Calculated properties

formula	case	method	remark	result
free-standing ZrO₂ slab (parent phase: polar orthorhombic Pca21, orientation: (011), cation layers: 12)	polar c axis, 1 O²⁻ moved from the negative face to the positive face per 1×2 surface supercell of 76 Å²	r²SCAN+rVV10	not checked against measurements	relative change in interlayer spacing from the bulk value for cation layers 7 and 8 (layer 1 at the positive face of the polarisation) -0.5 %; relative change in interlayer spacing from the bulk value for cation layers 8 and 9 (layer 1 at the positive face of the polarisation) 0.8 %; relative change in interlayer spacing from the bulk value for cation layers 9 and 10 (layer 1 at the positive face of the polarisation) -1.3 %; relative change in interlayer spacing from the bulk value for cation layers 10 and 11 (layer 1 at the positive face of the polarisation) 5.0 %; relative change in interlayer spacing from the bulk value for cation layers 11 and 12 (layer 1 at the positive face of the polarisation) -9.7 %
free-standing Hf₀.₅Zr₀.₅O₂ slab (parent phase: polar orthorhombic Pca21, orientation: (001), cation layers: 8)	polar direction c, Hf/Zr/Hf/Zr plane sequence, 1×2 slab cell, O²⁻ addition (positive face) and removal (negative face), 1 of each per 53 Å² cell	r²SCAN+rVV10	not checked against measurements	relative change in interlayer spacing from the bulk value for cation layers 7 and 8 (layer 1 at the positive face of the polarisation) 0.8 %
free-standing HfO₂ slab (parent phase: polar orthorhombic Pca21, orientation: (011), cation layers: 8)	polarization along c, HCl adsorbed on both sides, 1 per side per 37 Å² surface cell	r²SCAN+rVV10	not checked against measurements; it may have no barrier to the lower form; only metastable	relative change in interlayer spacing from the bulk value for cation layers 7 and 8 (layer 1 at the positive face of the polarisation) -11.0 %